Computed values

Na3AgBr4 in No. 221 was studied in AM05 (remark: doubtful: it includes the strain energy of another functional's geometry), where its energy of mixing from AgBr and NaBr in the Fm-3m structure equals 4.112 meV/atom.